Simulation summary

When Co₃Ru₃TiTa (space group P4mm, no. 99) is calculated with GGA-PBEsol, the ΔH_f is -0.2 eV atom⁻¹.
We ran GGA-PBEsol on Zr₂PbBaO₆ (space group I4̄2m, no. 121) (remark: doubtful: it includes the strain energy of another functional's geometry) and found that its ΔH_f is -3.0 eV atom⁻¹.
We ran GGA-PBEsol on Al₅BN₆ (space group P3m1, no. 156) and found that its ΔH_f is -1.3 eV atom⁻¹.
We ran GGA-PBE on TiMo3N4 (space group P-3m1) and found that its ΔH_f is -0.7 eV atom⁻¹.
We ran PET-OMAD-S+D3(BJ) (machine-learned potential) on hexagonal potassium bismuthide (space group P6₃/mmc, no. 194) and found that its ΔH_f is -0.4 eV atom⁻¹. Measurements on it find a formation enthalpy of -226.4 kJ/mol.
When BiTi₂LaO₆ (space group R32, no. 155) is calculated with revTPSS (remark: doubtful: it includes the strain energy of another functional's geometry), the ΔH_f is -2.7 eV atom⁻¹.
We ran PBE+U on Ba4CrMo2O12 (space group R-3m) and found that its ΔH_f is -2.7 eV atom⁻¹.
When VTi₂HfO₈ (space group P2, no. 3) is calculated with GGA-PBE, the ΔH_f is -3.0 eV atom⁻¹.
We ran PET-OMat-S (machine-learned potential) on Bi₄Pt (space group P4/nbm, no. 125) and found that its ΔH_f is -0.1 eV atom⁻¹.
When Dion–Jacobson layered perovskite Nb₂LaCsO₇ is calculated with GGA-PBEsol, the ΔH_f is -3.0 eV atom⁻¹.
We ran GGA-PBEsol on LiSbTe2 (space group R-3m) and found that its ΔH_f is -0.4 eV atom⁻¹.
When a nanosheet of ordered Zr₀.₇₅Ti₀.₂₅S₂ is calculated with GGA-PBE, the ΔH_f is -1.5 eV atom⁻¹.